Simulation summary

Within r²SCAN molecular dynamics, the recoil ejection of WH from the surface of surface obtained by adding 1.2 H atoms per nm² to bare W(110) (kick along the outward normal to the group WH as a whole with ligands that it shared with its neighbours, which has 10 W-W and 2 H-W bonds to the surface and whose W lies 1.10 Å below the highest atom, 0.85 nm² cell at 0 K, one trajectory after a recoil of 10.74 eV) is found to have an increase in potential energy at t = 16.19 fs of 1.17 eV, an increase in potential energy at t = 33.79 fs of 2.85 eV, an increase in potential energy at t = 51.39 fs of 4.41 eV, an increase in potential energy at t = 73.39 fs of 6.25 eV, an increase in potential energy at t = 99.39 fs of 7.79 eV and an increase in potential energy at t = 131.92 fs of 8.94 eV.
The reaction Ga-O + H2 → Ga-H + H-O of one molecule with one Ga-O bond in a-Ga₂O₃ (at one 1.92 Å bond picked as typical, with the attacked Ga bonded to 5 O, and the leaving O to 3 Ga at angles of 113° and 115° to the bond) was studied in transition-state theory on r²SCAN+rVV10 (remark: not checked against measurements; a learned potential made the glass; reducing the cations instead may be far more favourable; a higher saddle may lie on the way; no tunnelling or back reaction), where its log10 of the pre-exponential factor in s⁻¹ at 25 °C, including the zero-point contribution equals 13.3, its log10 of the pre-exponential factor in s⁻¹ at 400 °C, including the zero-point contribution equals 13.1 and its log10 of the pre-exponential factor in s⁻¹ at 900 °C, including the zero-point contribution equals 12.9.
Within optB88-vdW//rev-vdW-DF2, the reaction Si2H6* → 2 SiH3* on Rh(211) precovered with 1.7 hfac per nm² (1.78 nm² cell, hfac: hexafluoroacetylacetonate) (remark: the same calculation in rev-vdW-DF2 missed its lab check on clean surfaces' barriers; the layer has a lower arrangement that the search missed; the layer rearranges into a higher form than its reference, and a lower one may exist; the search may have missed a lower arrangement of the layer; the path may rise further; only an estimate, as no saddle converged) is found to have a TS energy vs. gas-phase reactant of -0.17 eV.
Within HSE06 on r²SCAN geometries, an O atom (bonded to 1 Ga and 3 Zn; 2.58 Å from the defect) at an O vacancy with one H 3.9 Å away (charge -1; as H on metal; the missing O was bonded to 4 Zn; the metals nearest to the vacant site are Zn at 1.6 Å, Zn at 1.8 Å, Zn at 1.9 Å, Zn at 2.1 Å and Zn at 2.9 Å) in amorphous Ga-Zn oxide (Ga:Zn = 1:2) (remark: such values missed their lab check; a learned potential made the glass; it may ionize in a larger cell; metals trap two of the electrons, and in HSE06 such forms are almost never as stable as charge +1) is found to have a NQCC C_Q for ¹⁷O of -3.42 MHz.
A substitutional lutetium impurity at the hafnium site adjacent to a substitutional silicon impurity at the hafnium site in monoclinic hafnia (charge -1) was studied in r2SCAN meta-GGA (remark: such values missed their lab check), where its initial-state O 1s core-level binding-energy shift relative to the perfect crystal, averaged over 2 atoms 1.3 Å from the defect center equals 0.15 eV, its initial-state shift in O 1s core-electron binding energy (ΔCEBE) from its perfect-crystal value, for a single atom 2.4 Å from the defect center equals 0.36 eV, its initial-state shift in O 1s core-electron binding energy (ΔCEBE) from its perfect-crystal value, for a single atom 2.5 Å from the defect center equals -0.22 eV, its initial-state shift in O 1s core-electron binding energy (ΔCEBE) from its perfect-crystal value, for a single atom 2.6 Å from the defect center equals -0.58 eV, its initial-state shift in O 1s core-electron binding energy (ΔCEBE) from its perfect-crystal value, for a single atom 2.9 Å from the defect center equals -0.34 eV and its initial-state shift in O 1s core-electron binding energy (ΔCEBE) from its perfect-crystal value, for a single atom 3.0 Å from the defect center equals 0.14 eV.
Within HSE06 on r²SCAN geometries, GaP (F-43m) at a substitutional Se doping level of 7.7×10²⁰ cm⁻³ (P-site dopant fraction x = 3.12%) (periodic array of neutral dopants, at the undoped r2SCAN lattice, no spin-orbit coupling) (remark: this method missed its lab check) is found to have a calculated shift in band-gap energy when the undoped host is given as many electrons, balanced by a uniform positive background charge of -0.030 eV.
PtAl₂ (platinum dialuminide) (space group Fm-3m) (fluorite-type structure, under a constant hydrostatic pressure of 8 GPa, in tension along [100], other stresses relaxed, stress and strain counted from the hydrostatic state) was studied in r2SCAN meta-GGA, where its volumetric strain at a tensile strain of 1% equals 0.2 %, its volumetric strain at a tensile strain of 2.5% equals 0.5 %, its volumetric strain at a tensile strain of 5% equals 0.9 % and its volumetric strain at a tensile strain of 7.5% equals 1.3 %.
Within r2SCAN meta-GGA, Ga migration by the interstitial mechanism in Ni2Si (space group Pnma) (axes b < a < c) (remark: not checked against measurements; a lower path may be missing) is found to have a migration energy along [010] of 1.23 eV, a migration energy for three-dimensional diffusion of 1.50 eV, a dissolution energy of Ga at the rate-limiting saddle point (reference: bulk gallium) of 4.90 eV and an interstitial migration energy Em along a path that never takes a substitutional site of 0.58 eV.
Within optB88-vdW//rev-vdW-DF2, the reaction SiH(CH3)3* → Si(CH3)3* + H* on Mo(110) precovered with 10.7 Si per nm² (1.12 nm² cell) (remark: the same calculation in rev-vdW-DF2 missed its lab check on clean surfaces' barriers) is found to have an ETS − EIS, with the adsorbed reactant as initial state of 0.27 eV and a TS energy vs. gas-phase reactant of -0.30 eV.
HF-mediated Si–N bond scission in the SiCN model cluster SiF₃-N(CH₃)₂ in water (3 further explicit waters, etchant at 1 mol/L, associative path) was studied in ωB97M-V/SMD//B3LYP-D4 (remark: this method missed its lab check), where its electronic energy of the reactant complex relative to the isolated reactants equals -20.3 kJ/mol, its electronic energy of the first transition structure (Si–F formation accompanied by H transfer) measured from the reactants at infinite separation equals -4.1 kJ/mol, its electronic energy of adduct IM1 with respect to the separated reactants equals -47.8 kJ/mol, its ΔE(TS2, 2 H transfers) relative to separated reactants equals -41.3 kJ/mol, its ΔE_elec of INT2 (adduct) vs. separated reactants equals -128.2 kJ/mol and its electronic energy of the third transition state (formation of the Si–O bond) with respect to the isolated reactants equals -116.4 kJ/mol.
Within DFT-LDA, anatase TiO2 with 1 Nd for Ti and 1 Ta for Ti in 16 formula units (lowest arrangement found, stress-free, space group Pm, the ideal anatase cell's axes a ≤ b) (remark: not checked against measurements; functionals disagree on whether it's polar; includes local shifts around the defects) is found to have an average polar displacement of Ti along a of 0.020 Å, an average polar displacement of Ti along b of 0.000 Å and a c component of the average Ti polar displacement of 0.031 Å.
An O atom (neighbours Ga at 1.84 Å (which has 4 O), Ga at 1.95 Å (3 O), Zn at 2.03 Å (4 O), Zn at 2.38 Å (5 O); 3.26 Å from the defect) at an O vacancy (charge 0; the missing O was bonded to 2 Ga and 1 Zn; nearest metals Ga at 1.5 Å, Ga at 1.5 Å, Zn at 2.3 Å, Ga at 2.9 Å and Ga at 3.3 Å) in non-crystalline Ga-Zn oxide of metal composition Ga:Zn = 2:1 (1 eV broadening, energy scale calibrated to ZnO's measured peak) was studied in LAK with a full core hole on r²SCAN geometries (remark: such values missed their lab check; a learned potential made the glass), where its onset energy of the oxygen K-edge NEXAFS spectrum at the 0.25 Mb level equals 532.37 eV, its centroid energy of the O K-edge absorption spectrum between 528 and 548 eV equals 538.56 eV, its O K-edge XAS peak position (1st of 2 peaks) equals 534.0 eV and its O K-edge XAS peak position (peak 2 of 2) equals 538.2 eV.